Calculated properties

CdK2SiTe4 (No. 121), +2.4% shear deformation between [110] and [001]
functional: r²SCAN
strain energy per atom: 0.537 meV per atom
σ_shear: 0.214 GPa